DFT results

Formula & Case & Method & Remark & Result \\
\hline
the reaction CH2C(CH)N* → CH2CCH* + N* on Al-terminated θ-CuAl2(001) & - & optB88-vdW//rev-vdW-DF2 & not checked against measurements; the surface itself rearranges & energy of reaction with all species adsorbed separately -0.69 eV \\
adsorbate-free Mo(110) & reaction AlMe2* → AlMe* + Me* (further dissociation; following AlMe3 → AlMe2* + Me*; the grafted Al is bonded to three Mo of the surface), 1.12 nm² cell & r²SCAN+rVV10 & not checked against measurements & reaction energy (negative = exothermic) -0.29 eV; reaction energy to the product, at the best site found -0.78 eV \\
amorphous Si$_{42}$C$_{10}$O$_{64}$ cell representing H-free SiOC with 9 at.% C & reaction Si-C + H2 → Si-H + H-C of one molecule with one Si-C bond, at one 1.98 Å bond picked for a low transition state and for a low product, with the attacked Si bonded to 3 O and 1 C, and the leaving C to 4 Si at angles of 108°, 108° and 120° to the bond & rev-vdW-DF2 on r²SCAN+rVV10 geometries & the same calculation in r2SCAN+rVV10 missed its lab check on reaction energies; the glass is a bond-switching model & product-state energy with the free molecule plus empty glass as the zero of energy (negative = more stable) -1.04 eV \\
BH$_3$* dissociation to BH$_2$* + H* on B/Rh(111) with 23.8 B atoms/nm² & 1.01 nm² cell & rev-vdW-DF2 & not checked against measurements; the surface itself rearranges; the layer rearranges into a lower form than its reference; an adsorbed state may be short-lived; the layer has a lower arrangement that the search missed & energy of reaction with all species adsorbed separately 0.02 eV \\
amorphous SiO$_2$ surface bearing 4.1 OH groups per nm² & reaction MoF6 → MoF5* + F* at a full inhibitor layer of ethanol (bound by EtOH + OH* → C2H5O* + H2O; 3.4 per nm²), less one molecule per cell,, 1.45 nm² cell & optB88-vdW//r²SCAN+rVV10 & not checked against measurements; a product has no bond to the surface, and might desorb; one patch of a glass that a learned potential made; the slab has a lower form & reaction energy with the products still adsorbed, referenced to the separated reactants -0.90 eV \\
Ag(111) bearing 0.9 terrace Br per nm² & etch step *AgBr + *Br → AgBr2(g) (the Ag is an adatom, and takes Br from the terrace), 1.15 nm² cell & rev-vdW-DF2//r²SCAN+rVV10 & not checked against measurements & ΔE$_{rxn}$ (to adsorbed products) 0.00 eV; energy change to the adsorbed product in its lowest-energy binding mode found -0.13 eV \\
H-terminated Ge(110) (one H per surface Ge atom) & etch step (*Ge)(*GeH)2GeH + H(g) → (*GeH)2GeH2 + *Ge• (H• breaking the Ge-Ge back bond), 1.36 nm² cell & r²SCAN+rVV10 & not checked against measurements & energy change on forming the product from the separated reactants -1.01 eV \\
amorphous Al$_2$O$_3$ surface bearing 7.2 OH groups per nm² & reaction O-H* + MoCl5 → O-MoCl4* + HCl at a full inhibitor layer of butyl(dimethylamino)dimethylsilane (bound by SiMe2(nBu)(NMe2) + H* → SiC6H15* + C2H7N; 2.7 per nm²), 1.11 nm² cell & optB88-vdW//r²SCAN+rVV10 & not checked against measurements; one patch of a glass that a learned potential made; the slab has a lower form & reaction energy including product desorption, relative to the separated reactants 1.54 eV \\
the reaction cyclo[CH2CHCHCHCHCH]* → C6H6* + H* on Ru(0001) & - & r²SCAN+rVV10//rev-vdW-DF2 & not checked against measurements & energy of reaction with all species adsorbed separately -0.70 eV \\
the reaction CoCl2* + BH2* → CoCl* + BH2Cl* on Co(0001) & - & optB88-vdW//rev-vdW-DF2 & this method puts whole depositions too far uphill & energy of reaction with all species adsorbed separately 0.33 eV \\
surface reaction CH$_3$O_ads → HCHO_ads + H_ads on Al$_3$Sc(111), Al/Sc termination & - & rev-vdW-DF2 & not checked against measurements & energy of reaction with all species adsorbed separately 0.29 eV \\
the reaction SiCl3F* → SiCl2F* + Cl* on Si-terminated hexagonal MoSi2(10-11) & - & rev-vdW-DF2 & not checked against measurements & energy of reaction with all species adsorbed separately -0.86 eV \\